We ran r2SCAN+rVV10 on an Ag interstitial defect in MgHfTe3 (magnesium hafnium telluride) (#148) (remark: may include the filling of a band) and found that its binding energy for single-Ag insertion is -0.72 eV.